DFT results

Q: What does HSE06 give for the nitrogen dangling bond (two silicon neighbors) with added hydrogen close to the interface between Si3N4 and (001) silicon (0.6 Å into the a-Si3N4 from interface 2) (remark: one site in one model; a lower structure may be missing; not checked against measurements)?
A: The binding energy (positive if bound) relative to interstitial H 4.3 Å into the amorphous Si3N4 (Fermi level at the VBM of Si) is 1.14 eV, the binding energy (positive if bound) relative to interstitial H 4.3 Å into the amorphous Si3N4 (Fermi level at mid-gap of Si) is 1.14 eV and the binding energy (positive if bound) relative to interstitial H 4.3 Å into the amorphous Si3N4 (Fermi level at the CBM of Si) is 0.98 eV.